When ordered Zr0.5Ti1.5CS(11-20) in No. 156 (4.8 Å film) is calculated with r2SCAN meta-GGA, the surface energy is 2.25 J/m².
We ran r²SCANh on a neutral O interstitial in TlCuBiCl6 in C2 (27-atom cell) and found that its calculated widest gap near the Fermi level is 1.996 eV, its calculated gap between filled and empty levels is 1.829 eV, its net spin moment of the cell is 3 μB and its largest spin moment on one atom is 0.626 μB.
We ran MS0 on MnFe8Pt3 in No. 10 (remark: not the ground state) and found that its density of states within about 0.4 eV of the Fermi level is 0.728 states/eV per atom, its spin polarisation near the Fermi level is -39.49 % and its largest spin moment on one atom is 3.557 μB.
We ran HSE06 hybrid DFT on V4WIr5(110) in No. 123 (3.9 Å film) (remark: doubtful) and found that its density of states within about 0.2 eV of the Fermi level is 0.774 states/eV per atom.
When the neutral Y vacancy in LaYAl2O6 in No. 44 (40-atom cell) is calculated with DFT (PBEsol) (remark: doubtful: the moment doesn't fit the electron count, so bands are partly filled on this k-mesh), the net spin moment of the cell is 2.87 μB and the largest spin moment on one atom is 0.241 μB.
When Cd substituting for Zn (next to 2 Br and 2 Cl) in Zn2Cl3Br in Pmm2 (1 in 8) is calculated with vdW-DF-cx, the substitution energy is 0.32 eV.
When TaIrCu4 in No. 216 is calculated with HSE06 hybrid DFT, the density of states within about 0.4 eV of the Fermi level is 0.165 states/eV per atom.
We ran vdW-DF3-opt2 on a Li substitutional on Sn in SnTiNb2S8 in No. 5 (1 in 4) and found that its density of states within about 0.4 eV of the Fermi level is 0.316 states/eV per atom.
When the neutral S vacancy in Tl3TaS3Se in No. 160 (32-atom cell, from the pure elements) is calculated with HSE06 hybrid DFT (remark: doubtful: it includes the strain energy of another functional's geometry), the formation energy is 4.02 eV.
We ran MACE-MPA-0 (machine-learned potential) on MoRu4Al3(100) in No. 139 (4.2 Å film) and found that its surface energy is 2.32 J/m².
We ran PET-MAD-S 1.6 (machine-learned potential) on CuGaGe in No. 216 and found that its volume is 16.3 Å³ per atom.
When YCuSi(11-20) in No. 187 (12.2 Å film) is calculated with r2SCAN meta-GGA, the surface energy is 1.69 J/m².